DFT results

Within r2SCAN ΔSCF on r2SCAN+rVV10 geometries, an Al atom (bonded to 3 Cl, and to O of the surface) of intact adsorbed AlCl3 on α-cristobalite SiO2(101) surface with 4.9 Si-CH3 groups per nm² (adsorption density 0.61 nm⁻²) (remark: its lab check passed, but had no case like this; its calibration, in a metal, may not carry over) is found to have an Al 2p3/2 BE (vs. E_vac of the adsorbate-free surface, one-point calibration to experiment) of 80.23 eV.

An O atom (bonded to 2 In, 1 Ga and 1 Zn; 2.77 Å from the defect) at an O vacancy (charge 0; the missing O was bonded to 3 In and 1 Ga; nearest metals Ga at 1.6 Å, In at 1.8 Å, In at 2.4 Å, In at 2.7 Å and In at 3.4 Å) in non-crystalline In–Ga–Zn oxide with [In]:[Ga]:[Zn] = 3:1:1 was studied in DFT-r2SCAN (remark: such values missed their lab check; a learned potential made the glass), where its ¹⁷O NMR quadrupolar coupling parameter C_Q equals 1.28 MHz and its quadrupolar asymmetry parameter ηQ equals 0.46.

ZnO [P63mc] (wurtzite structure, in shear on (11-22) along [-1-123], other stresses relaxed) was studied in DFT-PBEsol (remark: the same calculation in r2SCAN missed its lab check), where its ideal shear strength (first maximum of the true stress) equals 7.45 GPa.

The etch step F2(g) → F (on a further Si) + F (on a further Si and a further Si), with the surface's Si-Si parted (the first reaction of F2 near the Si-Si dimer bond of (*Ge)2(*SiF)SiF; Ge in place of two of the site's Si neighbours) on Si(100)-(2×1), with one F on each dimer atom (1.18 nm² cell) was studied in rev-vdW-DF2//r2SCAN+rVV10 (remark: not checked against measurements), where its pre-reaction adsorption energy, negative for a bound state equals -0.17 eV and its reaction energy referenced to the separated reactants equals -5.64 eV.